Calculated properties

Formula; Space group; Case; Functional; Remark; Result
zinc iron vanadium oxide Zn2FeV3O8; R-3m, No. 166; -; r2SCAN with spin–orbit coupling; -; "orbital moments (spins along c, Fe) 0.027 μB; orbital moments (spins along a, Fe) 0.018 μB"
I41md TaP(001) on R-3 ZnSnF6(01-12); -; -; r2SCAN+rVV10; this method failed a lab check: work of separation; work of separation 1.27 J/m²
lanthanum gold carbide La3AuC; P2_1/m, No. 11; 197Au Mössbauer spectrum; r2SCAN; -; "quadrupole splitting (Au) -2.52 mm/s; field gradient Vzz (Au) -22.7 ×10²¹ V/m²; field gradient's asymmetry (Au) 0.54"
sodium cadmium phosphide NaCd4P3; R-3m, No. 166; -; HSE06 with spin–orbit coupling; -; "undoped conductivity over relaxation time (a, 300 K) 4.2e-06 ×10¹⁸ per Ω m s; undoped conductivity over relaxation time (c, 300 K) 1.4e-06 ×10¹⁸ per Ω m s"
3R-LaCuO2; -; -; GW (G₀W₀@r2SCAN); -; "calculated least direct gap 4.24 eV; calculated band gap with spin-orbit coupling 4.14 eV; calculated least direct gap with spin-orbit coupling 4.21 eV"
CrIr intermetallic; Pnma, No. 62; 193Ir Mössbauer spectrum; r2SCAN; -; "quadrupole splitting (Ir) 0.80 mm/s; field gradient Vzz (Ir) 4.93 ×10²¹ V/m²; field gradient's asymmetry (Ir) 0.58"
TiFe2Pt; P4/mmm; -; r2SCAN with spin–orbit coupling; -; "orbital moments (spins along c, Ti) -0.036 μB; orbital moments (spins along c, Fe) 0.061 μB; orbital moments (spins along a, Ti) -0.023 μB; orbital moments (spins along a, Fe) 0.070 μB"
Sc6AuAs2Se3; C2/m, No. 12; 197Au Mössbauer spectrum; r2SCAN; -; "quadrupole splitting (Au) -2.49 mm/s; field gradient Vzz (Au) -23.0 ×10²¹ V/m²; field gradient's asymmetry (Au) 0.34"
lead tin telluride PbSnTe2; R3m, No. 160; -; HSE06 with spin–orbit coupling; -; undoped Seebeck coefficient with scattering by density of states (900 K) 9 μV/K
barium strontium gold oxide BaSr4Au2O8; I4/mmm, No. 139; Ba(Au); r2SCAN with HSE06 band edges; further charges may be stable; "transition level above valence band (0/-1) 1.39 eV; transition level below conduction band (0/-1) 1.63 eV"
VMnRuGa; F-43m; -; r2SCAN with spin–orbit coupling; -; "magnetic anisotropy constant 0.77 MJ/m³; magnetic anisotropy energy 0.13 meV per magnetic atom"
AuTe2Cl; Cmcm, No. 63; valence-band holes; HSE06 with spin–orbit coupling; -; "Seebeck coefficient at 300 K (doping 1e+18 per cm³) 6 μV/K; Seebeck coefficient at 300 K (doping 1e+19 per cm³) 8 μV/K"
K2Ce2HfS6; C2/m; -; r2SCAN+rVV10 shifted to the HSE06 gap; -; "onset of direct absorption at 1 per μm 2.90 eV; calculated onset above band gap 0.12 eV; onset of direct absorption at 10 per μm 5.26 eV; direct absorption at 589 nm 0.00 per μm; efficiency of an ideal solar cell 0.5 μm thick by direct absorption 5.2 %"
ordered Ba0.5Sr0.5O; R-3m, No. 166; Sr(i), at the chemical potential limit most favorable to the defect; r2SCAN with HSE06 band edges; further charges may be stable; "formation energy with Fermi level at valence band top (charge +2) -2.69 eV; formation energy with Fermi level at valence band top (charge +1) 1.28 eV"
Cs2CoAuI6; Fmmm; -; r2SCAN+U+rVV10; -; field gradient's asymmetry (Cs) 0.14
silver scandium sulfide AgScS2; P-3m1, No. 164; V(S); DD-RSH-CAM; further charges may be stable; "transition level above valence band (+2/0) 1.14 eV; transition level below conduction band (+2/0) 1.07 eV"